Formula	Space group	System	Theory	Remark	Result	lab value
PdPtFe6	P4/mmm	-	PET-OMat-S (machine-learned potential)	-	G_VRH 35.36 GPa; modulus of elasticity (Hill average) 96.92 GPa; elastic tensor component C11 144.5 GPa; elastic tensor component C12 113.5 GPa; elastic tensor component C13 117.3 GPa; elastic tensor component C33 137.2 GPa	-
Sn2Cu2AuPd	Cmmm	-	PBE	-	cell volume per atom 18 Å³ per atom	-
PdK2C2	P-3m1	-	r2SCAN	-	cell volume per atom 24 Å³ per atom	-
Zn3Rb2GeAs4	C222	-	PET-MAD-S 1.6 (machine-learned potential)	-	cell volume per atom 25 Å³ per atom	-
rutile titania	P4_2/mnm	-0.75% biaxial strain in the (001) plane	PET-OMat-S (machine-learned potential)	without LO-TO splitting	ω_max(Γ) 782 cm-1	unstrained TiO2 (rutile, P42/mnm): highest zone-centre phonon = 826 cm⁻¹ (Raman-active B2g mode)
Nb3Si	Pm-3m	-	PBE	-	E_form -0.2 eV/atom	-
AlN (aluminium nitride)	-	+1% uniaxial strain along [1-100]	r2SCAN	-	calculated minimum vertical band gap 4.828 eV	unstrained AlN (P63mc): band gap = 6.02 eV
ordered AlP0.5As0.5	P-4m2	+1.8% shear strain between [100] and [001]	GFN1-xTB (tight binding)	-	strain energy Es 0.944 meV per atom; shearing stress (τ) 0.780 GPa	-
YAl2Si2	P-3m1	-	PBE	doubtful: it includes the strain energy of another functional's geometry	E_form -0.4 eV/atom	-
Mg2HgSeTe2	P3m1	+2.4% biaxial strain in the (0001) plane, other dimensions held	PBEsol	-	lowest zone-center optical phonon frequency (negative if imaginary) 24.84 cm-1	-
FeMnTi2	P4/mmm	+0.75% biaxial strain in the (001) plane	r2SCAN	doubtful	net magnetic moment μ 0.2 Bohr magnetons per atom	-
ordered Ge0.25Si0.75O2	P2/m	+2% biaxial strain in the (001) plane, other dimensions held	PBE	-	calculated energy band gap 2.9 eV	-
NiFeB2	Pmc2_1	-0.8% uniaxial strain along [010]	PET-OMat-S (machine-learned potential)	-	strain energy Es 0.567 meV per atom; stress along the uniaxial loading direction (positive for tension) -2.850 GPa	-
Al3As2Sb	Pm	-	r²SCAN0	-	calculated minimum vertical band gap 2.575 eV	-
Mg2Co3Ni3C2	P-4m2	-	PBEsol	-	near-Fermi-level density of states (DOS, window half-width ≈ 0.2 eV) 0.594 states/eV per atom	-
Zr2PbSrO6	P4/mmm	-	MACE-MPA-0+D3(BJ) (machine-learned potential)	-	cell volume per atom 15 Å³ per atom	-
ordered Hf1.5Zr1.5N2O3	Cm	-	MACE-MPA-0 (machine-learned potential)	-	bulk modulus K 176 GPa	-
ScGaN2	R-3m	-	LDA	-	cell volume per atom 10 Å³ per atom	-
CrFeLaO4	R3m	-	PET-OMat-S (machine-learned potential)	without LO-TO splitting	ω_max(Γ) 612 cm-1	-
SnCdS2	R3m	-	r²SCAN+rVV10	-	me* 0.39 m_0	-
HfTi3Si8	C222	+1% biaxial strain in the (001) plane	PBEsol	-	near-Fermi-level density of states (DOS, window half-width ≈ 0.4 eV) 0.345 states/eV per atom	-
CoPt7Si8	Pm	-	PET-OMat-S (machine-learned potential)	-	E_form -0.7 eV/atom	-
ordered Hf0.5Zr1.5Cu	P2/m	-	PBEsol	-	near-Fermi-level density of states (DOS, window half-width ≈ 0.4 eV) 0.690 states/eV per atom	-
Mn2OS	P21/m	-2.4% biaxial strain in the (100) plane	PBEsol	-	a-axis lattice constant 5.711 Å; cell length b 3.181 Å; lattice parameter c 6.147 Å; mass density 5.116 g/cm^3; mean nearest-neighbor separation 2.149 Å; shortest O–neighbor distance in the first coordination shell 2.033 Å	-
SiWO4	Cmmm	-	PBE	-	cell volume per atom 10 Å³ per atom	-
CuFeLa4O8	Cmmm	+1.6% biaxial strain in the (010) plane, other dimensions held	PBEsol	-	net magnetic moment μ 0.2 Bohr magnetons per atom	-
Mg2Cd2Se3Te	Cm	-	PBE	-	cell volume per atom 30 Å³ per atom	-
PbSc2SnO6	P4/mmm	-	r2SCAN	-	E_form -2.1 eV/atom	-
Ti2AgInO6	I-42m	-	MACE-MPA-0 (machine-learned potential)	-	cell volume per atom 11 Å³ per atom	-
RhMgGe3	I4mm	on the lattice of LaRhGe3	PBEsol	-	mean nearest-neighbor separation 2.549 Å; average of the 17 shortest interatomic distances from the Mg site 3.357 Å	-
ordered Na0.5Li0.5I3O8	P-4	+0.8% biaxial strain in the (100) plane	PBE	doubtful: the cell may not be fully relaxed	strain energy Es 0.203 meV per atom; average of the two in-plane principal stresses (tension taken as positive) 0.272 GPa	-
RuTiCa2O6	P4/mmm	-	r2SCAN	-	calculated energy band gap 0.0 eV	-